Simulation summary

* monoclinic NaLiB2O4 (P21/c, No. 14), compare: mixture: RPBE against the same mixture energy in RPBE above the mixture of its competing phases -6 meV per atom